Calculated properties

1. gas-phase dissociation NbF5(OMe2) → NbF4(OMe2) + F: ωB97M-V//ωB97X-D3(BJ) (remark: not checked against measurements) bond strength (BDE, 0 K) 5.34 eV
2. gaseous Sn(allyl)2, name: bis(allyl)tin: G0W0@ωB97X-D3(BJ)//ωB97X-D3(BJ) (remark: not checked against measurements) binding energy of occupied level 2, counted from the highest, with levels of like energy grouped 8.6 eV, binding energy of occupied level 3, counted from the highest, with levels of like energy grouped 9.7 eV, binding energy of occupied level 4, counted from the highest, with levels of like energy grouped 11.0 eV, binding energy of occupied level 5, counted from the highest, with levels of like energy grouped 12.3 eV, binding energy of occupied level 6, counted from the highest, with levels of like energy grouped 13.1 eV, binding energy of occupied level 7, counted from the highest, with levels of like energy grouped 13.5 eV
3. the reaction Ru(CH2CHCHCH2)(PhEt)* → Ru(CH2CHCHCH)(PhEt)* + H* on Ru(0001), PhEt: ethylbenzene: RPBE//rev-vdW-DF2 (remark: a bond is so stretched that an adsorbate may be little more than its pieces) transition-state energy relative to the adsorbed reactant 0.59 eV
4. clean (0001)-oriented α-Al2O3 slab, reaction Al* + 3 HCl(g) + 2 NMe3(g) → Al vacancy holding 3 H + AlCl3(NMe3)2(g) at a top Al atom (originally bonded to 3 O), 1.37 nm² surface cell: RPBE//r2SCAN+rVV10 (remark: not checked against measurements) overall reaction energy per removed atom -2.56 eV